At the DFT (LDA) level, the wurtzite gallium arsenide(10$\bar{1}$0) surface in P6$_3$mc, No. 186 (thickness t = 3.5 Å) shows a calculated energy gap of 1.66 eV. In the lab, bulk GaAs (cubic, F-43m) shows a band gap of 1.42 eV (direct).
According to DFT-PBEsol, ordered Na$_{0.5}$Li$_{0.5}$Cl in P4/mmm, No. 123 has a calculated energy gap of 5.47 eV.